First-principles data

At the MACE-MPA-0 (machine-learned potential) level, Zr2SrBaO6 (space group R3, no. 146) shows a bulk modulus B_0 of 104 GPa.